Relaxed structures from a DFT study of a Ge dangling bond (backed by two O and one Ge) near the interface of GeO2 on Ge(001) (model 2)

They can include metastable forms and reference structures, such as a clean host or a free molecule. Learned potentials proposed many of the starting structures, and made any amorphous part.

A reaction's end (FGe124H5O64), relaxed in HSE06:
194
Lattice="11.3532 0 0 0 11.3532 0 -0.3471 0.6245 28.2975" pbc="T T T"
O 11.119 2.517 0.101
Ge 4.587 4.323 0.125
Ge 7.655 1.678 0.194
O 6.216 8.173 0.159
O 0.697 8.396 0.213
O 3.962 9.777 0.38
O 9.859 10.163 0.903
O 9.543 4.507 1.047
Ge 2.908 5.706 1.412
Ge 5.207 8.961 1.361
Ge 5.873 2.829 1.565
Ge 11.075 9.021 1.553
Ge 8.711 11.342 1.635
Ge 8.404 5.724 1.655
Ge 2.245 0.754 1.779
Ge 0.383 2.441 1.768
Ge 1.376 4.42 2.845
Ge 6.906 10.155 2.821
Ge 4.117 7.281 2.854
Ge 9.813 7.32 2.859
Ge 4.197 1.647 2.966
Ge 1.286 10.228 3.025
Ge 9.921 1.503 3.131
Ge 6.974 4.392 3.087
Ge 11.262 5.86 4.242
Ge 2.716 8.694 4.309
Ge 8.321 8.689 4.269
Ge 5.577 0.181 4.354
Ge 8.459 2.995 4.424
Ge 2.807 3.113 4.372
Ge 5.543 5.911 4.364
Ge 11.261 0.133 4.584
Ge 1.289 7.272 5.732
Ge 1.393 1.642 5.802
Ge 6.989 1.592 5.797
Ge 4.152 4.507 5.826
Ge 9.894 4.451 5.759
Ge 7.001 7.285 5.776
Ge 4.162 10.093 5.754
Ge 9.737 10.053 5.803
Ge 2.772 0.185 7.186
Ge 8.388 0.165 7.217
Ge -0.053 3.04 7.202
Ge 5.578 3.046 7.191
Ge 2.705 5.895 7.209
Ge 8.439 5.853 7.162
Ge 5.578 8.696 7.192
Ge 11.202 8.655 7.177
Ge 4.165 1.616 8.613
Ge 9.848 1.599 8.59
Ge 1.324 4.453 8.65
Ge 7.011 4.454 8.596
Ge 9.829 7.241 8.631
Ge 4.157 7.285 8.614
Ge 1.292 10.123 8.552
Ge 6.979 10.118 8.637
Ge 8.428 3.028 9.992
Ge 5.576 5.849 10.031
Ge 2.716 8.723 9.967
Ge 8.393 8.664 10.022
Ge -0.089 11.536 10.021
Ge 5.579 11.57 10.027
Ge 2.748 3.023 10.052
Ge -0.106 5.846 10.063
Ge 6.994 1.657 11.428
Ge 1.349 7.296 11.409
Ge 4.127 10.141 11.376
Ge 9.835 10.078 11.406
Ge 1.321 1.606 11.473
Ge 4.177 4.43 11.489
Ge 9.815 4.413 11.459
Ge 6.967 7.274 11.474
Ge 8.376 11.508 12.746
Ge -0.08 8.668 12.827
Ge 5.485 8.721 12.811
Ge -0.11 3.025 12.894
Ge 5.605 3.036 12.943
Ge 8.389 5.824 12.874
Ge 2.762 5.907 12.853
Ge 2.788 11.54 12.851
Ge 9.773 1.511 14.181
Ge 9.902 7.194 14.236
Ge 1.385 10.066 14.208
Ge 6.91 10.163 14.163
Ge 4.215 1.541 14.338
Ge 1.332 4.519 14.259
Ge 4.123 7.338 14.34
Ge 6.996 4.474 14.417
Ge 8.259 8.568 15.37
Ge -0.031 11.518 15.498
Ge 8.4 2.899 15.639
Ge 2.799 3.096 15.56
Ge -0.105 5.84 15.799
Ge 5.857 6.291 15.759
Ge 2.671 8.696 15.8
Ge 5.616 11.444 15.823
O 7.136 7.442 16.131
H 3.648 3.956 16.507
Ge 1.215 1.777 16.792
O 8.825 9.442 16.779
Ge 10.125 3.972 16.957
Ge 7.041 1.591 17.17
Ge 10.377 10.112 17.225
Ge 1.038 7.478 17.272
Ge 4.036 10.115 17.258
O 5.244 6.2 17.426
O 0.059 2.904 17.557
O -0.024 8.767 17.859
O 5.904 2.708 18.014
Ge 2.596 0.539 18.369
O 9.227 4.244 18.452
O 4.57 8.908 18.471
O 9.97 11.259 18.485
O 1.638 6.655 18.73
Ge 5.286 7.34 18.764
Ge 8.332 0.433 18.89
O 7.323 10.342 18.956
O 3.366 1.961 19.131
Ge 5.014 2.381 19.479
O 1.572 11.014 19.498
O 6.783 7.706 19.6
O 4.388 6.389 19.934
Ge 9.784 4.323 20.088
O 5.695 0.927 20.166
H 8.475 1.152 20.226
O 10.727 5.78 20.238
Ge 1.121 5.931 20.234
Ge 7.273 9.235 20.281
O 1.767 4.291 20.424
O 5.158 3.651 20.639
O 10.702 2.929 20.679
O 8.318 4.122 20.982
O 8.838 9.039 20.989
Ge 4.997 5.298 21.148
Ge 1.049 11.258 21.138
Ge 0.946 3.099 21.421
O 10.704 11.036 21.389
O 1.608 1.511 21.562
O 1.532 6.877 21.636
O 6.321 9.965 21.574
Ge 5.698 11.577 21.757
O 6.451 5.879 21.899
H 9.809 2.33 21.992
O 1.765 9.954 22.018
Ge 9.717 9.885 22.244
O 3.942 8.27 22.298
Ge 7.799 4.923 22.436
O 3.795 5.354 22.405
O 4.13 11.293 22.443
Ge 2.948 6.848 22.651
O 6.436 1.408 22.764
Ge 3.302 9.819 22.786
F 9.494 2.181 22.866
O 9.178 5.861 22.921
O 0.721 3.735 23.015
O 10.388 8.534 23.107
O 8.717 10.817 23.322
O 7.293 3.925 23.75
Ge 9.348 7.332 23.829
O 7.707 7.926 24.017
Ge 6.715 2.355 24.186
O 0.652 11.064 24.248
O 2.648 6.957 24.368
H 1.392 10.459 24.425
O 3.021 9.741 24.527
Ge 0.974 3.3 24.681
O 2.602 2.687 24.811
Ge 8.468 11.217 24.996
O 7.853 1.488 25.171
O 5.365 2.737 25.211
O 10.242 7.045 25.274
Ge 3.373 8.216 25.35
O -0.077 2.14 25.444
O 5.119 8.141 25.371
Ge 6.831 8.491 25.42
O 0.737 4.813 25.477
O 7.172 10.196 25.603
Ge 0.13 11.783 25.735
Ge 3.842 2.718 26.02
O 9.869 11.151 26.041
Ge 10.786 5.693 26.199
O 9.391 4.702 26.559
O 7.526 7.561 26.72
O 2.519 8.175 26.853
O 3.844 1.29 27.035
O 3.54 4.116 27.027
O 1.271 11.37 26.999
H 6.648 1.815 27.216
O 0.143 6.412 27.609
O 5.35 6.105 27.689
Ge 2.667 11.771 28.011
Ge 9.183 3.873 28.089
Ge 1.33 7.626 28.052
Ge 6.615 7.229 28.171

A reaction's end (FGe124H5O64), relaxed in HSE06:
194
Lattice="11.3532 0 0 0 11.3532 0 -0.3471 0.6245 28.2975" pbc="T T T"
O 11.109 2.514 0.083
Ge 4.575 4.318 0.1
Ge 7.643 1.677 0.179
O 6.241 8.178 0.163
O 0.671 8.383 0.21
O 4.002 9.812 0.336
O 9.84 10.157 0.894
O 9.535 4.494 1.044
Ge 5.205 8.965 1.342
Ge 2.891 5.682 1.413
Ge 5.86 2.827 1.549
Ge 11.056 9.017 1.549
Ge 8.397 5.715 1.647
Ge 8.694 11.339 1.623
Ge 2.246 0.75 1.746
Ge 0.374 2.431 1.749
Ge 1.362 4.402 2.845
Ge 4.105 7.277 2.832
Ge 6.894 10.151 2.814
Ge 9.8 7.313 2.854
Ge 4.187 1.642 2.952
Ge 1.28 10.227 3.003
Ge 9.91 1.498 3.116
Ge 6.962 4.386 3.076
Ge 11.25 5.851 4.234
Ge 5.563 0.176 4.343
Ge 2.703 8.688 4.293
Ge 8.307 8.682 4.261
Ge 8.446 2.988 4.414
Ge 2.795 3.099 4.367
Ge 5.529 5.908 4.35
Ge 11.253 0.127 4.567
Ge 1.278 7.264 5.72
Ge 4.148 10.086 5.742
Ge 1.381 1.633 5.795
Ge 6.975 1.584 5.787
Ge 9.882 4.445 5.75
Ge 4.14 4.499 5.813
Ge 6.988 7.278 5.767
Ge 9.728 10.046 5.79
Ge 2.758 0.176 7.178
Ge -0.067 3.033 7.193
Ge 5.564 3.037 7.181
Ge 8.428 5.847 7.154
Ge 2.692 5.884 7.198
Ge 11.187 8.644 7.166
Ge 5.565 8.689 7.182
Ge 8.374 11.507 7.206
Ge 1.275 10.113 8.538
Ge 4.15 1.606 8.607
Ge 9.831 1.591 8.576
Ge 1.311 4.444 8.644
Ge 7.001 4.444 8.583
Ge 9.815 7.235 8.629
Ge 4.144 7.274 8.601
Ge 6.965 10.107 8.631
Ge 2.699 8.712 9.948
Ge 8.413 3.017 9.982
Ge 5.568 5.837 10.015
Ge 8.378 8.655 10.025
Ge -0.11 11.527 10.003
Ge 5.565 11.56 10.022
Ge 2.733 3.013 10.05
Ge -0.121 5.834 10.062
Ge 6.981 1.648 11.424
Ge 1.339 7.291 11.398
Ge 4.105 10.124 11.361
Ge 9.817 10.084 11.404
Ge 1.293 1.591 11.46
Ge 4.177 4.42 11.476
Ge 9.797 4.397 11.456
Ge 6.951 7.254 11.472
Ge 2.77 5.906 12.828
Ge -0.095 8.667 12.81
Ge 5.459 8.701 12.799
Ge 2.754 11.518 12.831
Ge 8.359 11.511 12.759
Ge -0.135 3.003 12.893
Ge 5.597 3.023 12.944
Ge 8.368 5.798 12.879
Ge 6.88 10.146 14.146
Ge 9.741 1.51 14.22
Ge 1.339 4.509 14.206
Ge 9.888 7.194 14.209
Ge 1.365 10.05 14.211
Ge 4.179 1.52 14.307
Ge 4.115 7.323 14.348
Ge 6.982 4.45 14.445
Ge 8.235 8.554 15.348
Ge 2.791 3.095 15.527
Ge -0.042 11.509 15.508
Ge 8.393 2.904 15.719
Ge -0.078 5.842 15.723
Ge 5.851 6.278 15.78
Ge 2.653 8.676 15.802
Ge 5.536 11.396 15.797
O 7.133 7.43 16.143
H 3.653 3.946 16.468
O 8.818 9.495 16.706
Ge 1.203 1.791 16.756
Ge 10.152 4.055 16.948
Ge 6.954 1.534 17.139
Ge 10.39 10.07 17.229
Ge 1.043 7.429 17.267
Ge 4.002 10.068 17.299
O 5.252 6.156 17.449
O 0.053 2.928 17.511
O -0.06 8.692 17.842
O 5.97 2.648 18.14
Ge 2.568 0.551 18.344
O 9.452 4.692 18.426
O 4.499 8.821 18.489
O 9.876 11.107 18.55
O 1.655 6.618 18.72
Ge 8.18 11.523 18.738
H 8.926 2.413 18.842
Ge 5.25 7.272 18.81
O 7.153 10.117 18.861
O 3.319 2.045 18.981
H 9.595 2.101 18.951
Ge 4.946 2.325 19.522
O 1.516 11.082 19.482
O 6.718 7.608 19.711
O 4.352 6.295 19.964
Ge 9.917 4.437 20.086
O 5.351 0.772 20.203
Ge 1.231 5.984 20.302
Ge 7.226 9.166 20.312
F 8.15 0.713 20.4
O 10.874 3.015 20.457
O 10.85 5.862 20.464
O 1.914 4.37 20.565
O 5.117 3.565 20.709
O 8.436 4.152 20.934
O 8.836 9.085 20.945
Ge 4.98 5.224 21.192
Ge 1.12 11.304 21.165
Ge 0.977 3.132 21.405
O 10.792 11.039 21.432
O 1.693 1.56 21.562
O 1.692 7.008 21.63
O 6.317 9.94 21.597
Ge 5.753 11.573 21.802
O 6.458 5.781 21.91
O 1.975 10.043 21.974
Ge 9.707 9.937 22.208
Ge 7.868 4.901 22.393
O 3.847 5.362 22.505
O 4.06 8.301 22.45
O 6.535 1.514 22.634
Ge 3.041 6.883 22.72
O 4.36 11.289 22.814
O 9.189 5.906 22.893
Ge 3.407 9.859 22.91
O 0.553 3.66 23.007
O 10.351 8.591 23.105
O 8.748 10.915 23.295
O 7.519 3.854 23.728
Ge 9.336 7.364 23.812
O 7.686 7.941 24.005
Ge 6.741 2.362 24.133
O 0.657 11.058 24.23
O 2.666 6.939 24.426
H 1.369 10.421 24.416
O 2.95 9.719 24.612
Ge 0.939 3.299 24.661
O 2.582 2.723 24.76
Ge 8.473 11.209 24.989
O 5.354 2.797 25.091
O 7.833 1.472 25.152
O 10.228 7.064 25.259
O -0.097 2.123 25.425
Ge 3.363 8.204 25.415
O 5.11 8.17 25.422
Ge 6.825 8.489 25.423
O 0.706 4.813 25.456
O 7.184 10.19 25.597
Ge 0.134 11.769 25.72
Ge 3.848 2.742 25.946
O 9.873 11.139 26.035
Ge 10.76 5.702 26.176
O 9.368 4.707 26.547
O 7.527 7.549 26.713
O 2.535 8.141 26.929
O 3.848 1.309 26.959
O 3.561 4.127 26.977
O 1.276 11.371 26.988
H 6.636 1.814 27.199
O 0.114 6.401 27.598
O 5.335 6.117 27.691
Ge 2.69 11.792 27.967
Ge 9.173 3.872 28.075
Ge 1.296 7.601 28.076
Ge 6.616 7.225 28.165
